First-principles data

Formula; Symmetry; Case; Method; Remark; Result
SiC; P63mc; single Shockley stacking fault (3,1) on (0001), 4H polytype, Zhdanov numbers counted towards the Si face, under 2% tensile biaxial strain in the plane, repeated every 50 Å; TASK on r2SCAN geometries; "not checked against measurements; a shift away from the gap comes only from the repetition"; "calculated bandgap narrowing 0.304 eV; ΔEv relative to the perfect crystal -0.007 eV; conduction-band-edge shift with respect to the defect-free crystal, ΔE_CBM -0.312 eV"
the reaction CoH(PF3)2* → CoH(PF3)* + PF3* on Si-terminated CoSi2(111); -; -; harmonic transition-state theory on r2SCAN+rVV10//rev-vdW-DF2; the same calculation in rev-vdW-DF2 missed its lab check on barriers; "log10 of the forward rate constant in s⁻¹ at 200 °C 4.8; log10 of the forward rate constant in s⁻¹ at 300 °C 6.1; log10 of the forward rate constant in s⁻¹ at 400 °C 7.1; log10 of the reverse rate constant in s⁻¹ at 300 °C, per site at unit coverages -2.2"
HfZrO4; Pc; F on O's site, an ordered alloy, in its lowest form at each charge; DD-r2SCAN; "its two charges lie on unlike sites or axes; not checked against measurements"; "donor level (+1/0) above Ev 5.71 eV; shift per unit pressure of the (+1/0) defect level measured from the valence band edge, ET − EV 17 meV/GPa; d(EC − ET)/dp, +1/0 level -3 meV/GPa"
amorphous indium gallium zinc oxide with an atomic ratio of In:Ga:Zn = 4:1:1; -; In atom (bonded to 4 O at 2.02 to 2.12 Å), undefected host, quenched structure no. 1; r²SCAN; "such values missed their lab check, which had only other elements; a learned potential made the glass"; "¹¹⁵In NMR quadrupolar coupling parameter C_Q 210 MHz; electric field gradient asymmetry parameter 0.76"